First-principles data

We ran DFT (r2SCAN) on YScAs2 (P4/mmm, #123) and found that its Y 4d contribution to N(E_F) in states per eV per Y atom is 0.091, its Sc 3d contribution to N(E_F) in states per eV per Sc atom is 0.11, its As 4s contribution to N(E_F) in states per eV per As atom is 0.00 and its As 4p contribution to N(E_F) in states per eV per As atom is 0.066. When LuOsB4 (Pbam, #55) is calculated with DFT (r2SCAN), the Lu 5d contribution to N(E_F) in states per eV per Lu atom is 0.13, the Lu 4f contribution to N(E_F) in states per eV per Lu atom is 0.005, the Os 5d contribution to N(E_F) in states per eV per Os atom is 0.36 and the B 2p contribution to N(E_F) in states per eV per B atom is 0.074. When La3YAs4 (Cmmm, #65) is calculated with r2SCAN+rVV10, the La 5d contribution to N(E_F) in states per eV per La atom is 0.029, the La 4f contribution to N(E_F) in states per eV per La atom is 0.011, the Y 4d contribution to N(E_F) in states per eV per Y atom is 0.024, the As 4s contribution to N(E_F) in states per eV per As atom is 0.00 and the As 4p contribution to N(E_F) in states per eV per As atom is 0.042. When SrAgAu2Zn (I-4m2, #119) is calculated with DFT (r2SCAN), the Sr 4d contribution to N(E_F) in states per eV per Sr atom is 0.47, the Ag 4d contribution to N(E_F) in states per eV per Ag atom is 0.041, the Au 5d contribution to N(E_F) in states per eV per Au atom is 0.068 and the Zn 3d contribution to N(E_F) in states per eV per Zn atom is 0.005. We ran DFT (r2SCAN) on Cu2Au3Ga (Cmmm, #65) and found that its Cu 3d contribution to N(E_F) in states per eV per Cu atom is 0.11, its Au 5d contribution to N(E_F) in states per eV per Au atom is 0.093, its Ga 4s contribution to N(E_F) in states per eV per Ga atom is 0.15 and its Ga 4p contribution to N(E_F) in states per eV per Ga atom is 0.36. When SrIrPdGa2 (P4/nmm, #129) is calculated with DFT (r2SCAN), the Sr 4d contribution to N(E_F) in states per eV per Sr atom is 0.35, the Ir 5d contribution to N(E_F) in states per eV per Ir atom is 0.31, the Pd 4d contribution to N(E_F) in states per eV per Pd atom is 0.21, the Ga 4s contribution to N(E_F) in states per eV per Ga atom is 0.062 and the Ga 4p contribution to N(E_F) in states per eV per Ga atom is 0.45. We ran DFT (r2SCAN) on BiInNbO6 (P42nm) and found that its Bi 6s contribution to N(E_F) in states per eV per Bi atom is 0.36, its Bi 6p contribution to N(E_F) in states per eV per Bi atom is 0.028, its In 5s contribution to N(E_F) in states per eV per In atom is 0.010, its In 5p contribution to N(E_F) in states per eV per In atom is 0.014, its Nb 4d contribution to N(E_F) in states per eV per Nb atom is 0.18 and its O 2p contribution to N(E_F) in states per eV per O atom is 0.15. We ran r2SCAN+rVV10 on Rb2CuCrS4 (Fddd, #70) and found that its Cu 3d contribution to N(E_F) in states per eV per Cu atom is 0.21, its Cr 3d contribution to N(E_F) in states per eV per Cr atom is 1.73 and its S 3p contribution to N(E_F) in states per eV per S atom is 0.44. We ran DFT (r2SCAN) on Dy4RhCd (F-43m) and found that its Dy 5d contribution to N(E_F) in states per eV per Dy atom is 0.87, its Rh 4d contribution to N(E_F) in states per eV per Rh atom is 0.16 and its Cd 4d contribution to N(E_F) in states per eV per Cd atom is 0.016. We ran DFT (r2SCAN) on YSc2InO (P4/mmm, #123) and found that its Y 4d contribution to N(E_F) in states per eV per Y atom is 0.94, its Sc 3d contribution to N(E_F) in states per eV per Sc atom is 1.13, its In 5s contribution to N(E_F) in states per eV per In atom is 0.002, its In 5p contribution to N(E_F) in states per eV per In atom is 0.062 and its O 2p contribution to N(E_F) in states per eV per O atom is 0.071. We ran r2SCAN+rVV10 on Zr2TiTe4 (C2/m, #12) and found that its Zr 4d contribution to N(E_F) in states per eV per Zr atom is 0.85, its Ti 3d contribution to N(E_F) in states per eV per Ti atom is 1.31, its Te 5s contribution to N(E_F) in states per eV per Te atom is 0.003 and its Te 5p contribution to N(E_F) in states per eV per Te atom is 0.11. When Nb3Au (P4/mmm, #123) is calculated with DFT (r2SCAN), the Nb 4d contribution to N(E_F) in states per eV per Nb atom is 0.88 and the Au 5d contribution to N(E_F) in states per eV per Au atom is 0.17. We ran DFT (r2SCAN) on CeMnSi2 (Cmcm, #63) and found that its Ce 5d contribution to N(E_F) in states per eV per Ce atom is 0.36, its Ce 4f contribution to N(E_F) in states per eV per Ce atom is 1.21, its Mn 3d contribution to N(E_F) in states per eV per Mn atom is 0.66 and its Si 3p contribution to N(E_F) in states per eV per Si atom is 0.17. We ran DFT (r2SCAN) on ZrPd7Al2 (I4/mmm, #139) and found that its Zr 4d contribution to N(E_F) in states per eV per Zr atom is 0.48, its Pd 4d contribution to N(E_F) in states per eV per Pd atom is 0.15 and its Al 3p contribution to N(E_F) in states per eV per Al atom is 0.27. We ran r2SCAN+rVV10 on Tl2Te2Se3 (C2/m, #12) and found that its Tl 6s contribution to N(E_F) in states per eV per Tl atom is 0.040, its Tl 6p contribution to N(E_F) in states per eV per Tl atom is 0.064, its Te 5s contribution to N(E_F) in states per eV per Te atom is 0.019, its Te 5p contribution to N(E_F) in states per eV per Te atom is 0.48 and its Se 4p contribution to N(E_F) in states per eV per Se atom is 0.26. When La6C3F2 (C2/m, #12) is calculated with DFT (r2SCAN), the La 5d contribution to N(E_F) in states per eV per La atom is 0.66, the La 4f contribution to N(E_F) in states per eV per La atom is 0.060, the C 2p contribution to N(E_F) in states per eV per C atom is 0.066 and the F 2p contribution to N(E_F) in states per eV per F atom is 0.022. When SmPtP (P-6m2, #187) is calculated with DFT (r2SCAN), the Sm 5d contribution to N(E_F) in states per eV per Sm atom is 0.70, the Pt 5d contribution to N(E_F) in states per eV per Pt atom is 0.18 and the P 3p contribution to N(E_F) in states per eV per P atom is 0.19. When La2RhAuCd4 (Amm2, #38) is calculated with DFT (r2SCAN), the La 5d contribution to N(E_F) in states per eV per La atom is 0.75, the La 4f contribution to N(E_F) in states per eV per La atom is 0.088, the Rh 4d contribution to N(E_F) in states per eV per Rh atom is 0.33, the Au 5d contribution to N(E_F) in states per eV per Au atom is 0.041 and the Cd 4d contribution to N(E_F) in states per eV per Cd atom is 0.007. We ran DFT (r2SCAN) on La2Rh4Ge3As (P-4m2, #115) and found that its La 5d contribution to N(E_F) in states per eV per La atom is 0.62, its La 4f contribution to N(E_F) in states per eV per La atom is 0.065, its Rh 4d contribution to N(E_F) in states per eV per Rh atom is 0.41, its Ge 4s contribution to N(E_F) in states per eV per Ge atom is 0.035, its Ge 4p contribution to N(E_F) in states per eV per Ge atom is 0.38 and its As 4s contribution to N(E_F) in states per eV per As atom is 0.025. When Y2Cu5Al5 (Pmmm, #47) is calculated with DFT (r2SCAN), the Y 4d contribution to N(E_F) in states per eV per Y atom is 0.55, the Cu 3d contribution to N(E_F) in states per eV per Cu atom is 0.071 and the Al 3p contribution to N(E_F) in states per eV per Al atom is 0.25. We ran r2SCAN+rVV10 on LiYbBi (P6_3mc, #186) and found that its Yb 5d contribution to N(E_F) in states per eV per Yb atom is 0.13, its Yb 4f contribution to N(E_F) in states per eV per Yb atom is 0.49, its Bi 6s contribution to N(E_F) in states per eV per Bi atom is 0.002 and its Bi 6p contribution to N(E_F) in states per eV per Bi atom is 0.038. When Zr4PdGa (P4/mcc, #124) is calculated with DFT (r2SCAN), the Zr 4d contribution to N(E_F) in states per eV per Zr atom is 0.83, the Pd 4d contribution to N(E_F) in states per eV per Pd atom is 0.14, the Ga 4s contribution to N(E_F) in states per eV per Ga atom is 0.023 and the Ga 4p contribution to N(E_F) in states per eV per Ga atom is 0.33. When Ca3RhN3 (P6_3/m, #176) is calculated with DFT (r2SCAN), the Ca 3d contribution to N(E_F) in states per eV per Ca atom is 0.25, the Rh 4d contribution to N(E_F) in states per eV per Rh atom is 1.08 and the N 2p contribution to N(E_F) in states per eV per N atom is 0.53. We ran DFT (r2SCAN) on Ru2CuZn9 (P4/mmm) and found that its Ru 4d contribution to N(E_F) in states per eV per Ru atom is 1.23, its Cu 3d contribution to N(E_F) in states per eV per Cu atom is 0.058 and its Zn 3d contribution to N(E_F) in states per eV per Zn atom is 0.009. When Y6FeSe2 (P-62m, #189) is calculated with DFT (r2SCAN), the Y 4d contribution to N(E_F) in states per eV per Y atom is 0.72, the Fe 3d contribution to N(E_F) in states per eV per Fe atom is 0.58 and the Se 4p contribution to N(E_F) in states per eV per Se atom is 0.051. When SrIrGa2 (Pmmn, #59) is calculated with DFT (r2SCAN), the Sr 4d contribution to N(E_F) in states per eV per Sr atom is 0.53, the Ir 5d contribution to N(E_F) in states per eV per Ir atom is 0.42, the Ga 4s contribution to N(E_F) in states per eV per Ga atom is 0.034 and the Ga 4p contribution to N(E_F) in states per eV per Ga atom is 0.38. When Mg5Ag6 (Immm) is calculated with DFT (r2SCAN), the Ag 4d contribution to N(E_F) in states per eV per Ag atom is 0.030. When PbTaSe2 (P-6m2) is calculated with DFT (r2SCAN), the Pb 6s contribution to N(E_F) in states per eV per Pb atom is 0.056, the Pb 6p contribution to N(E_F) in states per eV per Pb atom is 0.32, the Ta 5d contribution to N(E_F) in states per eV per Ta atom is 1.07 and the Se 4p contribution to N(E_F) in states per eV per Se atom is 0.12. We ran DFT (r2SCAN) on SrZn2Sn2 (P4/nmm, #129) and found that its Sr 4d contribution to N(E_F) in states per eV per Sr atom is 0.14, its Zn 3d contribution to N(E_F) in states per eV per Zn atom is 0.007, its Sn 5s contribution to N(E_F) in states per eV per Sn atom is 0.038 and its Sn 5p contribution to N(E_F) in states per eV per Sn atom is 0.31. When NbFe4Cu (F-43m) is calculated with DFT (r2SCAN), the Nb 4d contribution to N(E_F) in states per eV per Nb atom is 0.83, the Fe 3d contribution to N(E_F) in states per eV per Fe atom is 1.15 and the Cu 3d contribution to N(E_F) in states per eV per Cu atom is 0.32. When La3CoGe (P2_1/m, #11) is calculated with DFT (r2SCAN), the La 5d contribution to N(E_F) in states per eV per La atom is 0.94, the La 4f contribution to N(E_F) in states per eV per La atom is 0.087, the Co 3d contribution to N(E_F) in states per eV per Co atom is 0.59, the Ge 4s contribution to N(E_F) in states per eV per Ge atom is 0.024 and the Ge 4p contribution to N(E_F) in states per eV per Ge atom is 0.23. When Sr5Ca5Mg2 (C2/m, #12) is calculated with DFT (r2SCAN), the Sr 4d contribution to N(E_F) in states per eV per Sr atom is 1.14 and the Ca 3d contribution to N(E_F) in states per eV per Ca atom is 0.81.